First-principles data

Cu₁₆ZnGa₁₅Se₁₆S₁₅I (No. 1)
functional: r2SCANh
E_form: -0.67 eV/atom

Tl₄ZrS₄ (No. 114), carriers: holes
functional: DFT-HSE06
HSE06 hole effective mass along the lightest direction: 1.79 m₀
largest eigenvalue of the HSE06 hole effective mass tensor: 2.35 m₀
assured DOS mass md* for holes from HSE06: 2.69 m₀
hole Fermi surface complexity factor (HSE06): 1.6
assured hole Fermi surface complexity factor (HSE06): 1.6
minimum same-k energy spacing between the topmost valence band and the next near the valence band maximum in HSE06: 0.00 eV